monoclinic Ba2LaNbO6 in C2/m, no. 12; r2SCAN meta-GGA; magnetic moment 0.0 Bohr magnetons per atom